Computed values

formula & space group & theory & excess of the least direct gap over the band gap by DD-r2SCANH [eV] \\
\hline
La$_{2}$Te$_{4}$O$_{11}$ & C2/c, No. 15 & DD-r2SCANH with spin-orbit coupling & 0.16 \\